Zr₂TaS₅Te [Cm, monoclinic] was studied in r²SCAN+D3(BJ), where its average nearest-neighbor distance around S (CN = 3) equals 2.527 angstrom. Within HSE06, a (110)-oriented surface of Fe₂Co [I4/mmm, tetragonal] (5.9 Å thin film) (remark: doubtful: the cells may be in different spin or electronic states, so their differences needn't come from the stated change) is found to have a work function of 4.8 eV. Within BEEF-vdW, a neutral Zr vacancy in CuZrI6 [C2] (32-atom cell) is found to have a total magnetic moment per cell of 1.998 μ_B and a maximum atom-resolved spin moment of 0.291 μ_B. Within r²SCAN, Ba2SnSiGe2 [Pc] is found to have a ρ_calc of 5.326 g/cm^3, a mean nearest-neighbour distance of 2.814 angstrom, a lattice parameter a of 5.482 angstrom, a b-axis lattice constant of 8.631 angstrom, a lattice parameter c of 7.467 angstrom and a lattice parameter β (conventional cell) of 90.08 degrees. Within BEEF-vdW, Re substituting for Cu in PtCu3 [Pm-3m] (1 in 24) is found to have a N(E) within ~0.4 eV of EF of 0.414 states/eV per atom. The (10-10) surface of Ti2Ge [P-62m] (17.9 Å film) was studied in r²SCAN+SOC, where its N(E) within ~0.2 eV of EF equals 0.792 states/eV per atom. Within PBEsol, the (100) surface of UCu2Ge2 [I4/mmm] (4.0 Å film) is found to have a N(E) within ~0.2 eV of EF of 1.535 states/eV per atom, a spin polarization near EF of 76.14 % and a maximum atom-resolved spin moment of 2.258 μ_B. Within HSE06, hexagonal ScRuSi is found to have a N(E) within ~0.2 eV of EF of 0.133 states/eV per atom.